Simulation summary

transition-state theory on r2SCAN+rVV10 (no better than guessing on published processes) predicts that the initial uptake of HfCl4 with no inhibitor on pristine TiN(100) against an amorphous SiO2 surface carrying 4.1 OH groups per nm² (precursor at 10 Pa) (remark: this method missed its lab check on sticking probabilities; first steps on ideal surfaces, not a film's selectivity; one patch of a glass that a learned potential made; the slab has a lower form; this approach missed its lab check on selectivity; uptake on TiN(100) may be too high) has a decimal log of the ratio of uptake rates on TiN(100) and on SiO2 at 150 °C of 0.0, a decimal log of the ratio of uptake rates on TiN(100) and on SiO2 at 250 °C of 0.0 and a decimal log of the ratio of uptake rates on TiN(100) and on SiO2 at 350 °C of 0.0.